DFT results

When Li2Pb3Se4 (C2/m) is calculated with r²SCAN+rVV10 shifted to the HSE06 gap, the refractive index at long wavelengths is 3.36, the electronic permittivity is 11.3, the refractive index at 589 nm is 4.14, the birefringence at long wavelengths is 0.143, the birefringence at 589 nm is 0.344 and the onset of direct absorption at 1 per μm is 1.64 eV.
We ran r²SCAN shifted to the HSE06 gap on intermetallic Ti₃Pt₄Bi₄ (I-42m) and found that its calculated onset above band gap is 0.68 eV, its onset of direct absorption at 10 per μm is 1.55 eV, its direct absorption at 589 nm is 76 per μm and its efficiency of an ideal solar cell 0.5 μm thick by direct absorption is 13.0 %.